DFT results

At the PBEsol level, YSc₄GaN₆ (space group Cmmm, No. 65) shows a Voigt–Reuss–Hill shear modulus of 140.8 GPa, an isotropic Young's modulus in the Voigt–Reuss–Hill (VRH) scheme of 341.8 GPa, an isotropic Poisson ratio (VRH) of 0.214, a longitudinal wave velocity of the polycrystalline aggregate of 8.731 km/s, a speed of sound (shear waves, polycrystal) of 5.266 km/s and a θD from elastic constants of 767.6 K.